At the PET-OMat-S (machine-learned potential) level, rhombohedral Pb3SnS8 (space group R-3) shows a polycrystalline shear modulus in the Voigt-Reuss-Hill approximation of 9.99 GPa, a Young's modulus (Voigt–Reuss–Hill average) of 27.61 GPa, a highest zone-center phonon frequency of the computed cell of 463.9 cm⁻¹, a ν (Hill average) of 0.382, a longitudinal wave speed cL in a polycrystal of 3.256 km/s and a S-wave velocity of the polycrystalline material of 1.421 km/s.

According to SevenNet-l3i5 (machine-learned potential), LuScO2 (space group R-3m) has a polycrystalline shear modulus in the Voigt-Reuss-Hill approximation of 43.18 GPa, a Young's modulus (Voigt–Reuss–Hill average) of 112.9 GPa, an elastic stiffness c11 of 170.4 GPa, an elastic stiffness c12 of 71.09 GPa, an elastic stiffness c13 of 64.98 GPa and an elastic stiffness c33 of 142.1 GPa.

According to SevenNet-0 (machine-learned potential), rhombohedral HfY2MgO6 (space group R3) has a polycrystalline shear modulus in the Voigt-Reuss-Hill approximation of 60.44 GPa, a Young's modulus (Voigt–Reuss–Hill average) of 156.1 GPa, an elastic stiffness c11 of 245.8 GPa, an elastic stiffness c12 of 120.4 GPa, an elastic stiffness c13 of 72.54 GPa and an elastic stiffness c33 of 151.3 GPa.

At the PET-OMat-S (machine-learned potential) level, tetragonal Ni4ZrHf2Sb4 (space group I-42m) shows a polycrystalline shear modulus in the Voigt-Reuss-Hill approximation of 56.63 GPa, a Young's modulus (Voigt–Reuss–Hill average) of 144.0 GPa, an elastic stiffness c11 of 191.0 GPa, an elastic stiffness c12 of 60.33 GPa, an elastic stiffness c13 of 63.59 GPa and an elastic stiffness c33 of 188.5 GPa.

According to PET-OMAD-S+D3(BJ) (machine-learned potential), monoclinic Pt2BrCl5I2 (space group Cm) has a polycrystalline shear modulus in the Voigt-Reuss-Hill approximation of 17.14 GPa, a Young's modulus (Voigt–Reuss–Hill average) of 44.44 GPa, a highest zone-center phonon frequency of the computed cell of 332.4 cm⁻¹, a mixing enthalpy with respect to C2/m PtCl3I and C2/m PtBr3I of -5.879 meV per atom and a ν (Hill average) of 0.296.

At the SevenNet-0 (machine-learned potential) level, orthorhombic GaBa2Si (space group Amm2) shows a polycrystalline shear modulus in the Voigt-Reuss-Hill approximation of 10.18 GPa, a Young's modulus (Voigt–Reuss–Hill average) of 26.80 GPa, a ν (Hill average) of 0.316, a longitudinal wave speed cL in a polycrystal of 2.881 km/s, a S-wave velocity of the polycrystalline material of 1.494 km/s and an elastic-constant Debye temperature TD of 153.8 K.

At the DFT-PBEsol level, Ga2CrN3 (space group C2/m) shows a polycrystalline shear modulus in the Voigt-Reuss-Hill approximation of 150.4 GPa, a Young's modulus (Voigt–Reuss–Hill average) of 374.8 GPa, a highest zone-center phonon frequency of the computed cell of 638.4 cm⁻¹, a largest atomic spin magnetic moment of 2.442 μB, a ν (Hill average) of 0.246 and a longitudinal wave speed cL in a polycrystal of 7.963 km/s.

At the PET-MAD-S 1.6 (machine-learned potential) level, rhombohedral AuPtLaMg (space group R3m) shows a polycrystalline shear modulus in the Voigt-Reuss-Hill approximation of 29.48 GPa, a Young's modulus (Voigt–Reuss–Hill average) of 78.17 GPa, an elastic stiffness c11 of 119.8 GPa, an elastic stiffness c12 of 57.75 GPa, an elastic stiffness c13 of 55.22 GPa and an elastic stiffness c33 of 100.2 GPa.

At the PET-MAD-S 1.6 (machine-learned potential) level, tetragonal Ga2AuZr (space group P4/mmm) shows a polycrystalline shear modulus in the Voigt-Reuss-Hill approximation of 46.84 GPa, a Young's modulus (Voigt–Reuss–Hill average) of 121.5 GPa, an elastic stiffness c11 of 143.3 GPa, an elastic stiffness c12 of 89.36 GPa, an elastic stiffness c13 of 70.44 GPa and an elastic stiffness c33 of 149.6 GPa.

According to optPBE-vdW, rhombohedral ZnHg3Se3Te (space group R3m) has a polycrystalline shear modulus in the Voigt-Reuss-Hill approximation of 12.72 GPa, a Young's modulus (Voigt–Reuss–Hill average) of 34.52 GPa, an elastic stiffness c11 of 59.23 GPa, an elastic stiffness c12 of 29.37 GPa, an elastic stiffness c13 of 28.95 GPa and an elastic stiffness c33 of 69.99 GPa.

At the SevenNet-0 (machine-learned potential) level, YScGe2 (space group Amm2) shows a polycrystalline shear modulus in the Voigt-Reuss-Hill approximation of 21.30 GPa, a Young's modulus (Voigt–Reuss–Hill average) of 58.88 GPa, a ν (Hill average) of 0.382, a longitudinal wave speed cL in a polycrystal of 4.521 km/s, a S-wave velocity of the polycrystalline material of 1.974 km/s and an elastic-constant Debye temperature TD of 239.8 K.

At the DFT-PBEsol level, trigonal InCaGeH (space group P3m1) shows a polycrystalline shear modulus in the Voigt-Reuss-Hill approximation of 31.88 GPa, a Young's modulus (Voigt–Reuss–Hill average) of 78.17 GPa, an elastic stiffness c11 of 118.0 GPa, an elastic stiffness c12 of 39.27 GPa and an elastic stiffness c13 of 22.64 GPa.